First-principles data

Formula; Space group; Theory; Result
Ba7BiTi20O36; P1; r2SCAN+U; "shear modulus of elasticity 86 GPa; Young modulus 214 GPa"
Fe4Ga; I4/m; r²SCAN; formation energy -0.03 eV atom⁻¹
Sc8Si7O24(AsO4); Cm; r2SCAN0; atomic volume 11.5 Å³/atom
VCrGeC; P-3m1; PBEsol; formation energy -0.36 eV atom⁻¹